Simulation summary

PBE+D3(BJ) run on ScVS2Se2 [P3m1] finished: DOS within ~0.2 eV of EF = 0.373 states/eV per atom, spin polarization ratio near the Fermi energy = -10.22 %, maximum site-projected spin moment = 0.778 μ_B
DFT (PBE) run on ε-SnAg₃, (010) in-plane biaxial strain of +1.5% finished: DOS within ~0.2 eV of EF = 0.281 states/eV per atom, mean in-plane stress (negative in compression) = 1.824 GPa
DFT-LDA run on tetragonal TiRuSr₂O₆ [P4/mmm, No. 123], (001) in-plane biaxial strain of +1.6% finished: DOS within ~0.2 eV of EF = 0.434 states/eV per atom
DFT-LDA run on hexagonal SbNbBi₂I₂ [P6̄m2, No. 187] finished: DOS within ~0.2 eV of EF = 0.726 states/eV per atom